Calculated properties

SiO₂(101) (α-cristobalite, 4.9 single silanols/nm²), reaction O-SiH3* + Me2NNH2 → O-SiH2(NHNMe2)* + H2 (co-reactant's ligand exchange; following O-H* + SiH3(NiPr2) → O-SiH3* + HNiPr2; the grafted Si is bonded to one O of the surface), in-plane supercell area of 1.63 nm²; transition-state theory on HSE06-D3(BJ)//r²SCAN+rVV10 (remark: r2SCAN+rVV10 missed its lab check on barriers); log10(k/s⁻¹) from the adsorbed state at 300 °C: -0.9; log10(k/s⁻¹) from the adsorbed state at 400 °C: 0.9